Relaxed structures from a DFT study of Al on Ge's site at the perfect screw dislocation in Ge (Fd-3m)

They can include metastable forms and reference structures, such as a clean host or a free molecule. Learned potentials proposed many of the starting structures, and made any amorphous part.

The defect in the dipole's cell (AlGe575, charge -1), relaxed in r2SCAN:
576
Lattice="21.2816 -19.7002 2.0054 20.7081 19.7002 -2.014 0 0 16.0607" pbc="T T T"
Ge 30.173 10.249 -1.003
Ge 27.838 9.477 -0.772
Ge 13.868 6.904 -0.658
Ge 13.872 9.362 -0.723
Ge 25.524 6.191 -0.56
Ge 16.189 10.208 -0.582
Ge 23.176 10.286 -0.565
Ge 25.487 13.59 -0.606
Ge 18.556 6.138 -0.486
Ge 20.87 6.983 -0.476
Ge 20.858 9.443 -0.521
Ge 16.185 12.669 -0.549
Ge 23.166 12.748 -0.514
Ge 18.501 13.509 -0.471
Ge 18.589 3.68 -0.34
Ge 18.475 15.968 -0.336
Ge 20.781 16.823 -0.312
Ge 20.717 19.279 -0.056
Ge 16.449 0.379 -0.031
Ge 40.809 0.404 0.004
Ge 14.191 -0.474 0.05
Ge 5.838 0.472 0.085
Al 30.091 0.552 0.298
Ge 25.754 -3.669 0.414
Ge 14.116 -2.939 0.374
Ge 5.715 2.921 0.373
Ge 36.058 3.617 0.395
Ge 33.743 2.742 0.504
Ge 28.057 -2.8 0.556
Ge 8.048 3.671 0.629
Ge 11.826 -6.297 0.747
Ge 11.837 -3.877 0.668
Ge 8.047 6.151 0.732
Ge 30.46 -6.965 0.873
Ge 31.348 6.965 0.875
Ge 10.36 9.422 1.011
Ge 31.358 9.426 0.952
Ge 9.473 -6.99 1.084
Ge 10.361 6.955 1.091
Ge 32.774 -6.157 1.231
Ge 28.995 6.262 1.219
Ge 12.697 10.196 1.237
Ge 32.768 -3.675 1.331
Ge 29.009 3.84 1.264
Ge 26.677 10.289 1.287
Ge 26.674 12.757 1.348
Ge 7.064 -2.775 1.439
Ge 12.754 2.798 1.406
Ge 15.052 6.106 1.399
Ge 17.362 9.402 1.443
Ge 24.351 9.47 1.424
Ge 15.011 13.486 1.447
Ge 22.044 6.167 1.54
Ge 17.372 6.943 1.494
Ge 24.36 7.01 1.459
Ge 19.68 10.244 1.486
Ge 19.668 12.703 1.53
Ge 21.982 13.547 1.519
Ge 4.749 -3.641 1.563
Ge 35.104 -2.934 1.588
Ge 26.722 2.912 1.588
Ge 15.073 3.645 1.552
Ge 10.755 -0.568 1.674
Ge 19.764 2.857 1.704
Ge 22.07 3.707 1.68
Ge 21.949 16.004 1.663
Ge 34.97 -0.483 1.869
Ge 26.63 0.444 1.921
Ge 17.542 -0.454 2.038
Ge 24.373 -0.393 2.008
Ge 2.291 0.439 1.988
Ge 12.972 0.37 1.965
Ge 19.843 0.403 1.985
Ge 37.292 0.374 1.984
Ge 6.974 -0.34 2.115
Ge 20.038 -16.84 2.273
Ge 22.344 -15.984 2.296
Ge 22.24 -3.698 2.306
Ge 17.596 -2.911 2.279
Ge 24.545 -2.842 2.35
Ge 22.32 -13.526 2.433
Ge 19.955 -7.001 2.44
Ge 15.289 -3.755 2.384
Ge 37.249 2.824 2.351
Ge 4.544 3.741 2.387
Ge 17.652 -12.768 2.475
Ge 24.635 -12.684 2.51
Ge 17.647 -10.306 2.528
Ge 24.634 -10.223 2.545
Ge 19.964 -9.462 2.484
Ge 15.301 -6.213 2.523
Ge 22.269 -6.156 2.451
Ge 15.332 -13.612 2.565
Ge 26.956 -6.919 2.622
Ge 10.626 -2.893 2.614
Ge 12.984 -9.498 2.735
Ge 26.951 -9.377 2.687
Ge 12.988 -7.048 2.742
Ge 29.305 -3.64 2.69
Ge 32.528 3.621 2.65
Ge 29.293 -6.115 2.816
Ge 9.201 3.007 2.763
Ge 32.539 6.093 2.799
Ge 30.111 0.547 2.918
Ge 9.104 0.597 3.047
Ge 30.174 10.263 3.017
Ge 33.979 -7.05 3.234
Ge 8.299 -6.131 3.163
Ge 30.178 2.963 3.211
Ge 11.55 6.115 3.17
Ge 8.316 -3.656 3.283
Ge 11.553 3.644 3.315
Ge 27.846 7.018 3.286
Ge 13.865 9.398 3.298
Ge 27.843 9.478 3.274
Ge 31.617 -2.872 3.369
Ge 13.874 6.933 3.364
Ge 16.19 10.216 3.434
Ge 23.173 10.277 3.447
Ge 25.484 13.578 3.396
Ge 18.548 6.13 3.526
Ge 25.525 6.197 3.464
Ge 20.864 6.976 3.535
Ge 20.855 9.435 3.49
Ge 16.18 12.675 3.466
Ge 23.165 12.737 3.497
Ge 18.495 13.517 3.545
Ge 36.279 -3.755 3.591
Ge 3.545 -2.837 3.632
Ge 16.265 2.817 3.619
Ge 25.549 3.738 3.588
Ge 38.587 -2.911 3.695
Ge 23.242 2.893 3.711
Ge 18.578 3.67 3.671
Ge 18.47 15.978 3.683
Ge 20.776 16.827 3.707
Ge 38.532 -0.452 3.933
Ge 27.98 -0.332 3.882
Ge 3.38 -0.393 3.984
Ge 21.001 -0.421 4.028
Ge 16.31 0.371 3.99
Ge 23.282 0.438 3.999
Ge 33.954 0.366 4.017
Ge 40.834 0.402 3.988
Ge 20.695 19.281 3.986
Ge 13.99 -0.49 4.1
Ge 5.638 0.459 4.066
Ge 23.521 -16.807 4.275
Ge 18.856 -16.029 4.316
Ge 18.765 -3.732 4.305
Ge 21.071 -2.877 4.281
Ge 31.733 -0.551 4.35
Ge 18.789 -6.19 4.441
Ge 25.747 -3.638 4.426
Ge 14.113 -2.939 4.388
Ge 5.713 2.922 4.39
Ge 36.061 3.642 4.426
Ge 18.831 -13.568 4.46
Ge 25.808 -13.502 4.52
Ge 21.148 -12.721 4.451
Ge 21.141 -10.26 4.494
Ge 23.46 -9.416 4.537
Ge 16.475 -7.032 4.518
Ge 23.454 -6.954 4.485
Ge 28.061 -2.77 4.545
Ge 14.158 -12.795 4.622
Ge 16.476 -9.492 4.552
Ge 25.773 -6.106 4.583
Ge 11.78 -3.689 4.644
Ge 33.741 2.797 4.564
Ge 28.129 -12.686 4.695
Ge 14.162 -10.338 4.691
Ge 28.13 -10.228 4.71
Ge 11.781 -6.168 4.749
Ge 7.992 3.86 4.685
Ge 8.002 6.28 4.763
Ge 30.465 -6.981 4.892
Ge 31.353 6.944 4.878
Ge 30.458 -9.443 4.966
Ge 10.365 9.43 5.027
Ge 31.355 9.411 4.96
Ge 9.466 -6.97 5.111
Ge 10.357 6.969 5.1
Ge 32.822 -6.294 5.229
Ge 29.037 6.147 5.245
Ge 32.827 -3.874 5.305
Ge 29.045 3.669 5.338
Ge 12.695 10.21 5.282
Ge 26.659 10.315 5.3
Ge 7.075 -2.817 5.42
Ge 15.051 6.089 5.411
Ge 24.344 9.471 5.441
Ge 26.657 12.771 5.368
Ge 12.764 2.76 5.452
Ge 17.371 6.937 5.509
Ge 24.35 7.011 5.475
Ge 17.363 9.399 5.456
Ge 19.682 10.242 5.498
Ge 19.673 12.703 5.54
Ge 15.015 13.486 5.472
Ge 21.99 13.55 5.53
Ge 4.756 -3.662 5.563
Ge 35.108 -2.938 5.602
Ge 26.712 2.918 5.608
Ge 15.081 3.622 5.57
Ge 22.035 6.171 5.554
Ge 9.072 0.55 5.688
Ge 19.755 2.859 5.715
Ge 22.062 3.713 5.691
Ge 21.961 16.01 5.673
Ge 35.184 -0.474 5.925
Ge 26.834 0.467 5.902
Ge 17.534 -0.457 6.005
Ge 6.857 -0.389 5.979
Ge 24.513 -0.386 6.011
Ge 19.816 0.403 5.975
Ge 37.442 0.375 6.007
Ge 12.853 0.325 6.128
Ge 2.288 0.437 6.054
Ge 20.044 -16.844 6.282
Ge 22.35 -15.994 6.306
Ge 22.249 -3.687 6.326
Ge 17.587 -2.912 6.285
Ge 22.327 -13.534 6.446
Ge 15.283 -3.762 6.402
Ge 24.561 -2.834 6.377
Ge 37.275 2.82 6.357
Ge 4.54 3.741 6.399
Ge 17.655 -12.757 6.494
Ge 24.641 -12.69 6.525
Ge 17.65 -10.296 6.545
Ge 19.968 -9.453 6.502
Ge 19.961 -6.994 6.459
Ge 15.3 -6.22 6.53
Ge 22.277 -6.148 6.468
Ge 15.336 -13.597 6.594
Ge 24.633 -10.232 6.559
Ge 26.951 -6.949 6.63
Ge 9.202 2.874 6.63
Ge 12.977 -9.5 6.718
Ge 26.959 -9.415 6.694
Ge 12.978 -7.039 6.705
Ge 29.271 -3.659 6.68
Ge 32.505 3.632 6.705
Ge 29.275 -6.13 6.825
Ge 10.627 -3.021 6.777
Ge 32.521 6.108 6.827
Ge 31.727 -0.619 6.967
Ge 30.172 10.249 7.025
Ge 10.725 -0.612 7.062
Ge 8.278 -6.127 7.189
Ge 31.626 -3.03 7.237
Ge 11.529 6.109 7.178
Ge 33.977 -7.034 7.3
Ge 8.276 -3.658 7.332
Ge 11.512 3.635 7.298
Ge 27.835 7.029 7.252
Ge 13.874 9.357 7.304
Ge 27.836 9.48 7.258
Ge 30.192 2.869 7.373
Ge 13.869 6.901 7.371
Ge 16.19 10.206 7.448
Ge 25.486 13.593 7.424
Ge 18.554 6.139 7.544
Ge 25.522 6.193 7.472
Ge 20.857 9.444 7.509
Ge 23.175 10.286 7.465
Ge 16.188 12.667 7.481
Ge 23.166 12.748 7.517
Ge 36.278 -3.756 7.604
Ge 3.567 -2.84 7.636
Ge 16.282 2.826 7.645
Ge 25.539 3.736 7.612
Ge 20.869 6.984 7.554
Ge 18.502 13.508 7.558
Ge 38.583 -2.91 7.72
Ge 23.23 2.893 7.718
Ge 18.588 3.681 7.69
Ge 18.478 15.967 7.694
Ge 20.784 16.823 7.717
Ge 33.856 0.319 7.886
Ge 38.535 -0.456 8.001
Ge 3.521 -0.391 8.005
Ge 20.981 -0.42 8.014
Ge 27.854 -0.385 8.04
Ge 16.445 0.38 7.999
Ge 23.283 0.435 7.963
Ge 40.816 0.405 8.031
Ge 20.721 19.278 7.972
Ge 14.188 -0.474 8.08
Ge 5.838 0.472 8.114
Ge 23.515 -16.805 8.301
Ge 18.871 -16.022 8.327
Ge 18.757 -3.726 8.316
Ge 21.063 -2.875 8.293
Ge 30.073 0.548 8.337
Ge 25.754 -3.66 8.445
Ge 14.115 -2.939 8.404
Ge 5.715 2.921 8.403
Ge 36.071 3.622 8.428
Ge 18.839 -13.564 8.472
Ge 25.81 -13.501 8.545
Ge 21.153 -12.72 8.461
Ge 21.144 -10.261 8.507
Ge 16.466 -7.031 8.535
Ge 23.453 -6.959 8.501
Ge 18.781 -6.186 8.455
Ge 14.145 -12.778 8.643
Ge 16.472 -9.491 8.568
Ge 23.461 -9.418 8.55
Ge 25.773 -6.123 8.596
Ge 28.073 -2.815 8.593
Ge 33.756 2.757 8.552
Ge 14.144 -10.309 8.705
Ge 11.836 -3.877 8.698
Ge 8.047 3.67 8.659
Ge 28.123 -12.664 8.762
Ge 28.127 -10.21 8.756
Ge 11.826 -6.297 8.777
Ge 8.046 6.15 8.763
Ge 30.463 -6.97 8.904
Ge 31.349 6.968 8.907
Ge 30.464 -9.437 8.983
Ge 10.36 9.42 9.042
Ge 31.357 9.43 8.981
Ge 9.472 -6.989 9.114
Ge 10.361 6.952 9.122
Ge 28.995 6.275 9.245
Ge 32.782 -6.176 9.26
Ge 28.991 3.853 9.324
Ge 12.7 10.185 9.265
Ge 26.675 10.295 9.315
Ge 32.78 -3.7 9.362
Ge 12.754 2.799 9.436
Ge 15.052 6.107 9.43
Ge 26.673 12.761 9.377
Ge 7.064 -2.774 9.469
Ge 17.372 6.943 9.524
Ge 24.358 7.012 9.49
Ge 17.362 9.402 9.473
Ge 24.349 9.472 9.455
Ge 19.679 10.245 9.516
Ge 15.014 13.482 9.477
Ge 21.982 13.547 9.55
Ge 4.748 -3.639 9.593
Ge 35.11 -2.937 9.62
Ge 26.709 2.92 9.624
Ge 15.072 3.645 9.582
Ge 22.042 6.169 9.57
Ge 19.668 12.703 9.561
Ge 10.754 -0.567 9.704
Ge 19.762 2.858 9.734
Ge 22.069 3.709 9.711
Ge 21.949 16.005 9.695
Ge 34.998 -0.486 9.91
Ge 24.379 -0.395 10.032
Ge 2.294 0.439 10.017
Ge 12.97 0.37 9.995
Ge 19.838 0.404 10.015
Ge 37.313 0.374 10.014
Ge 26.641 0.455 9.959
Ge 17.538 -0.453 10.067
Ge 6.973 -0.34 10.146
Ge 20.04 -16.839 10.303
Ge 22.345 -15.984 10.326
Ge 22.239 -3.697 10.337
Ge 17.595 -2.91 10.31
Ge 15.288 -3.756 10.414
Ge 24.546 -2.842 10.384
Ge 37.258 2.824 10.384
Ge 4.544 3.741 10.417
Ge 22.321 -13.525 10.463
Ge 17.655 -12.766 10.505
Ge 24.636 -12.684 10.54
Ge 19.965 -9.46 10.514
Ge 19.956 -7 10.47
Ge 22.27 -6.155 10.481
Ge 15.334 -13.609 10.597
Ge 17.648 -10.304 10.558
Ge 24.635 -10.223 10.575
Ge 15.3 -6.213 10.553
Ge 10.625 -2.893 10.644
Ge 26.951 -9.378 10.717
Ge 26.957 -6.919 10.654
Ge 29.313 -3.649 10.731
Ge 32.547 3.639 10.69
Ge 12.984 -9.499 10.765
Ge 12.988 -7.048 10.771
Ge 29.296 -6.123 10.847
Ge 9.201 3.007 10.794
Ge 32.544 6.109 10.834
Ge 30.106 0.593 10.981
Ge 30.174 10.267 11.047
Ge 9.103 0.597 11.078
Ge 8.299 -6.13 11.193
Ge 11.55 6.115 11.202
Ge 33.986 -7.065 11.262
Ge 8.315 -3.655 11.313
Ge 30.196 3.008 11.252
Ge 11.553 3.644 11.346
Ge 27.843 7.028 11.314
Ge 13.864 9.398 11.331
Ge 27.842 9.485 11.3
Ge 31.632 -2.9 11.386
Ge 13.874 6.933 11.396
Ge 25.483 13.578 11.427
Ge 25.524 6.199 11.494
Ge 20.854 9.436 11.521
Ge 16.19 10.215 11.465
Ge 23.172 10.278 11.478
Ge 16.18 12.674 11.499
Ge 23.164 12.738 11.528
Ge 36.284 -3.759 11.622
Ge 16.265 2.818 11.65
Ge 25.547 3.74 11.63
Ge 18.547 6.131 11.557
Ge 20.864 6.976 11.566
Ge 18.495 13.517 11.577
Ge 38.591 -2.913 11.724
Ge 3.544 -2.836 11.663
Ge 23.239 2.894 11.741
Ge 18.577 3.671 11.702
Ge 18.469 15.977 11.716
Ge 20.775 16.827 11.739
Ge 27.97 -0.334 11.921
Ge 38.543 -0.454 11.964
Ge 3.379 -0.392 12.015
Ge 16.309 0.372 12.021
Ge 23.282 0.439 12.024
Ge 33.977 0.376 12.038
Ge 40.841 0.402 12.018
Ge 20.694 19.281 12.019
Ge 13.99 -0.489 12.13
Ge 21.001 -0.42 12.052
Ge 5.637 0.459 12.097
Ge 23.521 -16.807 12.305
Ge 18.862 -16.027 12.346
Ge 18.766 -3.731 12.334
Ge 21.071 -2.875 12.312
Ge 31.774 -0.584 12.332
Ge 14.113 -2.938 12.419
Ge 5.712 2.923 12.421
Ge 18.834 -13.567 12.491
Ge 21.15 -12.72 12.481
Ge 21.142 -10.259 12.524
Ge 16.476 -7.03 12.548
Ge 23.455 -6.952 12.515
Ge 18.79 -6.189 12.471
Ge 25.75 -3.636 12.459
Ge 36.067 3.646 12.456
Ge 25.807 -13.502 12.551
Ge 16.479 -9.489 12.582
Ge 23.461 -9.415 12.567
Ge 25.775 -6.105 12.614
Ge 28.068 -2.773 12.583
Ge 33.749 2.808 12.605
Ge 14.164 -12.788 12.655
Ge 28.128 -12.687 12.725
Ge 14.164 -10.333 12.722
Ge 28.129 -10.229 12.74
Ge 11.78 -3.688 12.674
Ge 7.991 3.86 12.716
Ge 11.781 -6.167 12.778
Ge 8.001 6.28 12.794
Ge 30.465 -6.985 12.926
Ge 31.357 6.954 12.913
Ge 30.458 -9.445 12.996
Ge 31.356 9.419 12.989
Ge 9.466 -6.967 13.14
Ge 10.356 6.97 13.131
Ge 10.364 9.431 13.059
Ge 32.825 -6.311 13.252
Ge 32.837 -3.897 13.328
Ge 29.036 6.162 13.266
Ge 12.693 10.214 13.315
Ge 26.66 10.314 13.331
Ge 29.05 3.696 13.384
Ge 15.051 6.09 13.443
Ge 26.657 12.77 13.398
Ge 7.074 -2.817 13.451
Ge 12.765 2.76 13.483
Ge 17.371 6.937 13.541
Ge 24.35 7.011 13.507
Ge 17.363 9.399 13.488
Ge 24.344 9.471 13.471
Ge 19.682 10.242 13.53
Ge 15.013 13.488 13.502
Ge 4.755 -3.661 13.595
Ge 35.109 -2.938 13.627
Ge 26.72 2.916 13.642
Ge 15.081 3.623 13.602
Ge 22.035 6.171 13.584
Ge 19.672 12.704 13.572
Ge 21.99 13.55 13.562
Ge 9.072 0.55 13.719
Ge 19.755 2.859 13.745
Ge 22.062 3.713 13.723
Ge 21.96 16.011 13.705
Ge 17.537 -0.456 14.033
Ge 35.19 -0.473 13.953
Ge 6.857 -0.388 14.01
Ge 24.51 -0.383 14.033
Ge 19.819 0.403 14.003
Ge 37.447 0.375 14.032
Ge 26.826 0.465 13.957
Ge 2.287 0.437 14.087
Ge 12.854 0.325 14.159
Ge 20.046 -16.844 14.313
Ge 22.352 -15.994 14.337
Ge 17.589 -2.91 14.315
Ge 15.284 -3.76 14.432
Ge 22.252 -3.686 14.355
Ge 24.563 -2.832 14.409
Ge 37.275 2.819 14.39
Ge 4.54 3.741 14.43
Ge 22.327 -13.534 14.476
Ge 17.659 -12.754 14.524
Ge 19.969 -9.452 14.532
Ge 19.962 -6.993 14.489
Ge 22.277 -6.147 14.498
Ge 15.341 -13.593 14.626
Ge 24.641 -12.691 14.555
Ge 17.652 -10.294 14.575
Ge 24.633 -10.232 14.59
Ge 15.301 -6.218 14.56
Ge 12.979 -9.495 14.749
Ge 26.958 -9.415 14.724
Ge 12.979 -7.036 14.735
Ge 26.951 -6.949 14.662
Ge 29.279 -3.653 14.721
Ge 9.202 2.874 14.661
Ge 32.501 3.662 14.729
Ge 10.627 -3.021 14.808
Ge 29.273 -6.124 14.855
Ge 31.681 -0.623 14.928
Ge 32.538 6.125 14.856
Ge 10.726 -0.612 15.093
Ge 8.278 -6.127 15.219
Ge 31.644 -3.022 15.239
Ge 11.529 6.11 15.209
Ge 33.973 -7.029 15.335
Ge 11.512 3.636 15.329
Ge 27.838 7.027 15.286
Ge 8.276 -3.658 15.362
Ge 30.214 2.848 15.357
Ge 36.274 -3.755 15.634
Ge 25.542 3.734 15.644
Ge 3.566 -2.84 15.668
Ge 16.284 2.826 15.676
Ge 23.233 2.892 15.748
Ge 38.579 -2.908 15.751
Ge 33.822 0.295 15.889
Ge 38.526 -0.454 16.034
Ge 3.52 -0.392 16.038
Ge 20.984 -0.419 16.043
Ge 23.285 0.435 15.993
Ge 27.868 -0.371 16.079
Ge 23.514 -16.805 16.332
Ge 18.76 -3.724 16.346
Ge 21.066 -2.873 16.322
Ge 18.87 -16.022 16.357
Ge 18.839 -13.565 16.503
Ge 21.152 -12.721 16.492
Ge 21.142 -10.264 16.538
Ge 23.45 -6.964 16.531
Ge 18.784 -6.183 16.485
Ge 25.81 -13.501 16.576
Ge 16.477 -9.484 16.599
Ge 23.458 -9.422 16.581
Ge 16.469 -7.026 16.565
Ge 25.767 -6.128 16.626
Ge 14.154 -12.763 16.673
Ge 14.152 -10.299 16.736
Ge 28.123 -12.663 16.793
Ge 28.126 -10.209 16.787
Ge 30.463 -9.433 17.013
